Computed values

At the a learned potential, at 300 K with vibrations, on a structure that the potential relaxed and DFT didn't level, Na2Sr2PbO5 [P-1] shows a finite-temperature volume V at 300 K (MLIP, vibrations included) of 15.17 Å^3/atom.